Calculated properties

Zn4S2SeTe (space group Pmm2) was studied in MACE-MPA-0 (machine-learned potential), where its softest optical mode frequency at q = 0 (negative if unstable) equals 44.09 cm⁻¹. PbSrSn2O6 (lead strontium tin oxide) (space group I-42m) was studied in PBE+D3, where its hole conductivity effective mass (directional harmonic mean) equals 1.406 m₀. the La-Ir-Pb compound LaIrPb3 (space group I4mm) was studied in PET-MAD-S 1.6 (machine-learned potential), where its C11 equals 94.94 GPa, its C12 equals 20.68 GPa, its C13 equals 47.31 GPa, its C33 equals 76.77 GPa and its C44 equals -27.81 GPa. Within DFT (PBE), Pt8Ge3Si5 (space group Pm) (+1% uniaxial strain along [100]) is found to have a density of states within about 0.4 eV of the Fermi energy of 0.285 states/eV per atom, a ΔE vs. the undeformed cell of 0.898 meV atom⁻¹ and a tension-positive uniaxial stress of 1.446 GPa. HgCdSTe (space group Pmm2) ((001) biaxial strain, ε = -0.5%) was studied in Stillinger-Weber (force field), where its ΔE vs. the undeformed cell equals 0.266 meV atom⁻¹ and its average of the two in-plane principal stresses (tension taken as positive) equals -0.285 GPa. Experimentally, unstrained ZnSe (F-43m) has a band gap of 2.7 eV (bulk). Within WC, 4H-ZnSe (space group P63mc) (+3.6% biaxial strain in the (0001) plane) is found to have a calculated minimum direct energy gap of 0.895 eV. Within PBE+U, Pb3CoIrO6 (space group R-3c) is found to have a net magnetization of 0.00 μB/atom. Within DFT (r2SCAN), K3TaO8 (potassium tantalum oxide) (space group I-42m) (biaxially strained by +1.6% in the (001) plane, cell otherwise fixed) is found to have a me* of 1.50 m₀. Within DFT (PBEsol), PbNbO3 (lead niobium oxide) (space group Pm-3m) (cell parameters taken from CaNbO3) is found to have a density of states within about 0.2 eV of the Fermi energy of 0.361 states/eV per atom. indium bismuthide (InBi) (space group F-43m) ((110) biaxial strain, ε = +3%) was studied in LAK, where its calculated bandgap equals 0.00 eV. ordered GeS0.75Se1.25 (space group C2) ((001) biaxial strain, ε = +1%) was studied in DFT (r2SCAN), where its me* equals 0.95 m₀. ordered AuGa0.25Al1.75 (space group R3m) was studied in DFT (r2SCAN) (remark: doubtful: it includes the strain energy of another functional's geometry), where its ΔHf equals -0.46 eV atom⁻¹. In the lab, TiO2 (phase not stated) shows a band gap of 3.21 eV (approximate). Within DFT (r2SCAN), titanium dioxide (TiO2) (space group P3121) is found to have a calculated bandgap of 3.93 eV. Within PBE0@PBE, InGa2N3 (indium gallium nitride) (space group R3) is found to have a calculated bandgap of 2.38 eV. Within DFT (PBEsol), Ti6BSi2 (space group P-62m) ((0001) biaxial strain, ε = +3%) is found to have a density of states within about 0.2 eV of the Fermi energy of 0.634 states/eV per atom. Within MACE-MPA-0 (machine-learned potential), B20 cobalt monogermanide (space group P213) is found to have an atomic volume of 12.4 Å3/atom. Sc2GaN3 (scandium gallium nitride) (space group Immm) was studied in PET-OMat-S+D3(BJ) (machine-learned potential), where its atomic volume equals 10.7 Å3/atom. Within DFT (PBEsol), GeSi2 (space group I-4m2) ((001) biaxial strain, ε = -1%) is found to have a softest optical mode frequency at q = 0 (negative if unstable) of 91.57 cm⁻¹. Experiment gives TiAl3 (I4/mmm) a = 3.846, c = 8.594 Å (D0_22) and a density of 3.4 g/cm³. D022 titanium trialuminide was studied in DFT (PBE), where its lattice parameter a equals 3.846 Å, its unit-cell edge length c equals 8.613 Å, its density equals 3.358 g/cm³, its average nearest-neighbor distance equals 2.719 Å, its shortest Al–neighbor distance in the first coordination shell equals 2.719 Å and its maximum distance from Al to its first-shell neighbors equals 2.887 Å. Within DFT (r2SCAN), TiZr2GeO8 (space group Cm) ((010) biaxial strain, ε = -1.2%) (remark: doubtful) is found to have a hole conductivity effective mass (directional harmonic mean) of 3.125 m₀. Within SevenNet-0 (machine-learned potential), Ni2Cu5 (space group R-3m) (-2.4% biaxial strain in the (0001) plane) is found to have a ΔE vs. the undeformed cell of 11.61 meV atom⁻¹ and an average of the two in-plane principal stresses (tension taken as positive) of -7.464 GPa. Within DFT (PBE), the Ti-Nb compound TiNb (space group R-3m) (P = 10 GPa) is found to have an atomic volume of 16.8 Å3/atom. ordered CdS0.5Se0.5 (space group Cm) was studied in DFT (PBEsol), where its me* equals 0.08 m₀. Pt3Zn3AlSn (space group Amm2) was studied in PET-OMAD-S (machine-learned potential), where its softest optical mode frequency at q = 0 (negative if unstable) equals 48.41 cm⁻¹.